Simulation summary

crystal & space group & case & theory & phonon-limited TCR at room temperature (r2SCAN, including any SOC correction) [% per K] \\
\hline
Lu₂GaSi & #38 & spin-orbit: if heavy & Ziman's formula (on r2SCAN's electron-phonon coupling, with PBEsol's spin-orbit correction) & 0.365 \\
Ta₃WN₄ & #187 & spin-orbit: if heavy & Ziman's formula (on r2SCAN's electron-phonon coupling, with PBEsol's spin-orbit correction) & 0.460 \\
Ir₂Si & #225 & spin-orbit: if heavy & Ziman's formula (on r2SCAN's electron-phonon coupling, with PBEsol's spin-orbit correction) & 0.361 \\
HfTiMoC₃ & #166 & spin-orbit: if heavy & Ziman's formula (on r2SCAN's electron-phonon coupling, with PBEsol's spin-orbit correction) & 0.498 \\
HfTi4InGaC3 & R3m & spin-orbit: if heavy & Ziman's formula (on r2SCAN's electron-phonon coupling, with PBEsol's spin-orbit correction) & 0.419 \\
ε-Cu3Sn & Pmmn & - & Ziman's formula (on r2SCAN's electron-phonon coupling, with PBEsol's spin-orbit correction) & 0.350 \\
Hf₃C₂N & #164 & spin-orbit: if heavy & Ziman's formula (on r2SCAN's electron-phonon coupling, with PBEsol's spin-orbit correction) & 0.480 \\
ordered Ta₀.₅Nb₀.₅Zn₂Ga & #123 & spin-orbit: if heavy & Ziman's formula (on r2SCAN's electron-phonon coupling, with PBEsol's spin-orbit correction) & 0.368 \\
Ta5Ru3 & R-3m & spin-orbit: if heavy & Ziman's formula (on r2SCAN's electron-phonon coupling, with PBEsol's spin-orbit correction) & 0.363 \\
Hf2InC & R-3m & spin-orbit: if heavy & Ziman's formula (on r2SCAN's electron-phonon coupling, with PBEsol's spin-orbit correction) & 0.389 \\
HfAl₂ & #227 & spin-orbit: if heavy & Ziman's formula (on r2SCAN's electron-phonon coupling, with PBEsol's spin-orbit correction) & 0.375 \\
Y₂BiS & #166 & spin-orbit: if heavy & Ziman's formula (on r2SCAN's electron-phonon coupling, with PBEsol's spin-orbit correction) & 0.353 \\
YTh3C2As2 & R3m & - & Ziman's formula (on r2SCAN's electron-phonon coupling, with PBEsol's spin-orbit correction) & 0.380 \\
Pt₂TeSe₂ & #166 & spin-orbit: if heavy & Ziman's formula (on r2SCAN's electron-phonon coupling, with PBEsol's spin-orbit correction) & 0.355 \\
Zr4Mo3Re3Tc2 & P4/mmm & - & Ziman's formula (on r2SCAN's electron-phonon coupling, with PBEsol's spin-orbit correction) & 0.368 \\
TaSiTe & #129 & spin-orbit: if heavy & Ziman's formula (on r2SCAN's electron-phonon coupling, with PBEsol's spin-orbit correction) & 0.366 \\
HfTaZnGa4Ge & P2 & spin-orbit: if heavy & Ziman's formula (on r2SCAN's electron-phonon coupling, with PBEsol's spin-orbit correction) & 0.359 \\
fluorite-type PtSn₂ & - & spin-orbit: if heavy & Ziman's formula (on r2SCAN's electron-phonon coupling, with PBEsol's spin-orbit correction) & 0.344 \\
RuPtAl₂ & #123 & - & Ziman's formula (on r2SCAN's electron-phonon coupling, with PBEsol's spin-orbit correction) & 0.356 \\
Lu₂TlC & #166 & spin-orbit: if heavy & Ziman's formula (on r2SCAN's electron-phonon coupling, with PBEsol's spin-orbit correction) & 0.354 \\
rock-salt HfC & #225 & spin-orbit: if heavy & Ziman's formula (on r2SCAN's electron-phonon coupling, with PBEsol's spin-orbit correction) & 0.508 \\
ScHfN₂ & #141 & spin-orbit: if heavy & Ziman's formula (on r2SCAN's electron-phonon coupling, with PBEsol's spin-orbit correction) & 0.476 \\
Mg2TaAlB8 & P6/mmm & spin-orbit: if heavy & Ziman's formula (on r2SCAN's electron-phonon coupling, with PBEsol's spin-orbit correction) & 0.525 \\
Sc₃BiSb₂ & #194 & - & Ziman's formula (on r2SCAN's electron-phonon coupling, with PBEsol's spin-orbit correction) & 0.368 \\
Zr₂TlC & #166 & spin-orbit: if heavy & Ziman's formula (on r2SCAN's electron-phonon coupling, with PBEsol's spin-orbit correction) & 0.392 \\
Zr₂TaB₆ & #191 & spin-orbit: if heavy & Ziman's formula (on r2SCAN's electron-phonon coupling, with PBEsol's spin-orbit correction) & 0.493 \\
Mg₂TaN₂ & #194 & spin-orbit: if heavy & Ziman's formula (on r2SCAN's electron-phonon coupling, with PBEsol's spin-orbit correction) & 0.434 \\
W2N & P63/mmc & - & Ziman's formula (on r2SCAN's electron-phonon coupling, with PBEsol's spin-orbit correction) & 0.392 \\
TaMo₂ & #63 & - & Ziman's formula (on r2SCAN's electron-phonon coupling, with PBEsol's spin-orbit correction) & 0.377 \\
TaVWRe & #216 & spin-orbit: if heavy & Ziman's formula (on r2SCAN's electron-phonon coupling, with PBEsol's spin-orbit correction) & 0.381 \\
Ta₂CAs & #194 & - & Ziman's formula (on r2SCAN's electron-phonon coupling, with PBEsol's spin-orbit correction) & 0.392 \\
Sc₂HfB₄N & #166 & spin-orbit: if heavy & Ziman's formula (on r2SCAN's electron-phonon coupling, with PBEsol's spin-orbit correction) & 0.542 \\